Computed values

According to r2SCAN+SOC, Nb₆Mo₅Cu (Immm) has a theoretical band gap of 0.00 eV.
According to DFT (PBEsol), ScInGa₂N₄ (C2/m) has a theoretical band gap of 1.54 eV.
At the SOGGA11 level, Ba6Se4S (C2/m) shows a theoretical band gap of 0.00 eV.
According to rev-vdW-DF2, HfMoS2Te2 (Cm) has a theoretical band gap of 0.00 eV.
At the hybrid DFT (HSE06) level, CuAgCdGeSe₂Te₂ (P1) shows a theoretical band gap of 0.76 eV.
At the HISS level, an In₂Ga₂P₃As(112̄0) slab (P3m1) (4.0 Å thick film) shows a theoretical band gap of 2.84 eV.
According to DFT (PBEsol), a NiAu₂Zn₃(101) slab (P4/mmm) (8.6 Å thick film) has a theoretical band gap of 0.00 eV.
At the optB86b-vdW level, a TaRh₂(101) slab (I4₁/amd) (7.6 Å thick film) shows a theoretical band gap of 0.00 eV.